DFT results

When a neutral Ti antisite on the Ni site in TiNiGe in P4/nmm (24-atom cell, from the pure elements) is calculated with DFT-PBEsol, the formation energy is 0.81 eV.

When a neutral Hg antisite on the Rh site in RhHg2 in P4/mmm (24-atom cell, Rh-rich) is calculated with DFT-PBEsol, the formation energy is 0.80 eV.

When a neutral Pt vacancy (site 2 of 3) in Pt5PdZn2 in Pbam (32-atom cell, from the pure elements) is calculated with r2SCAN+SOC, the formation energy is 1.31 eV.

We ran MACE-MPA-0 (machine-learned potential) on a neutral Sn vacancy (site 2 of 4) in AuCu5Sn4Bi2 in P3m1 (36-atom cell, from the pure elements) and found that its formation energy is 1.02 eV.

When a neutral N vacancy (site 3 of 6) in Hf6ZrCN6 in R3m (56-atom cell, from the pure elements) is calculated with DFT-r2SCAN (remark: doubtful), the formation energy is 3.53 eV.

When a neutral S vacancy (site 1 of 2) in VS2N3Br2 in P-1 (32-atom cell, from the pure elements) is calculated with HSE06+D3(BJ) (remark: doubtful: it includes the strain energy of another functional's geometry), the formation energy is -0.70 eV.

When a neutral Se vacancy (site 3 of 3) in HfPt4S4Se6 in C2/m (30-atom cell, from the pure elements) is calculated with PET-OMAD-S+D3(BJ) (machine-learned potential), the formation energy is 2.09 eV.

We ran BLYP on a neutral Ge antisite on the Ga site in LaZn2GaGe in P4/nmm (40-atom cell, from the pure elements) (remark: doubtful: it includes the strain energy of another functional's geometry) and found that its formation energy is 0.46 eV.

We ran DFT (LDA) on a neutral Se vacancy (site 5 of 5) in TiSn4Se10 in P-3m1 (45-atom cell, from the pure elements) (remark: doubtful: it includes the strain energy of another functional's geometry) and found that its formation energy is 1.23 eV.

When a neutral Zr interstitial in Zr2Mo2C3 in R3m (28-atom cell, from the pure elements) is calculated with DFT-PBEsol, the formation energy is 4.15 eV.

We ran DFT-HSE06 on a neutral P vacancy (site 2 of 2) in ordered InP0.6Sb0.4 in C2 (40-atom cell, from the pure elements) (remark: doubtful: it includes the strain energy of another functional's geometry) and found that its formation energy is 2.41 eV.

When a neutral Sb antisite on the Ir site (site 3 of 3) in Sr2Ir4SnSb3 in P-4m2 (30-atom cell, from the pure elements) is calculated with optB88-vdW (remark: doubtful: it includes the strain energy of another functional's geometry), the formation energy is 2.01 eV.

We ran PET-OMat-S (machine-learned potential) on a neutral Cd-on-Sr antisite in Rb2SrCdAs2 in P-4m2 (24-atom cell, from the pure elements) and found that its formation energy is 1.50 eV.

When the neutral O self-interstitial in MnPt3O6 in Cmmm (30-atom cell, from the pure elements) is calculated with r2SCAN+rVV10 (remark: not the ground state), the formation energy is 2.49 eV.

When a neutral Mn antisite on the vanadium site in VMnAl2 in P4/mmm (32-atom cell, from the pure elements) is calculated with r2SCAN+rVV10 (remark: doubtful: it includes the strain energy of another functional's geometry), the formation energy is 0.12 eV.

We ran r2SCAN+rVV10 on a neutral N vacancy (site 1 of 2) in Zr5C2N3 in I4/mmm (50-atom cell, from the pure elements) and found that its formation energy is 3.79 eV.

We ran DFT-r2SCAN on a neutral Ti vacancy in a sheet of HfTiSnS6 (36-atom cell, from the pure elements) (remark: doubtful: it includes the strain energy of another functional's geometry) and found that its formation energy is 6.63 eV.

We ran AM05 on a neutral Sn antisite on the Au site in AuCu4Sn3 in Pmm2 (32-atom cell, from the pure elements) (remark: doubtful: it includes the strain energy of another functional's geometry) and found that its formation energy is -0.83 eV.

We ran SevenNet-0 (machine-learned potential) on a neutral Ge vacancy (site 3 of 7) in ordered Ge3.5Si3.5C in Cm (32-atom cell, from the pure elements) (remark: doubtful: a label or description may not fit the structure that was computed) and found that its formation energy is 1.05 eV.

We ran MS1 on a neutral Rb vacancy (6-fold site) in Rb4NiO4 in C2/m (36-atom cell, from the pure elements) (remark: doubtful: it includes the strain energy of another functional's geometry) and found that its formation energy is 2.19 eV.

When a neutral P antisite on the Sb site in Al7P4Sb3 in R3 (42-atom cell, from the pure elements) is calculated with rVV10 (remark: doubtful: it includes the strain energy of another functional's geometry), the formation energy is -1.13 eV.

When a neutral P vacancy (site 2 of 3) in In6NP3As2 in Cm (36-atom cell, from the pure elements) is calculated with r2SCAN+D3(BJ)-ATM (remark: doubtful), the formation energy is 2.14 eV.

When a neutral Bi vacancy (site 2 of 3) in Cs4TlBi3 in Pmm2 (32-atom cell, from the pure elements) is calculated with DFT-r2SCAN, the formation energy is 1.81 eV.

We ran r2SCAN+SOC on a neutral Rh vacancy (5-fold site) in Ca2Rh3AlSi4 in P-4m2 (30-atom cell, from the pure elements) (remark: doubtful: it includes the strain energy of another functional's geometry) and found that its formation energy is 2.25 eV.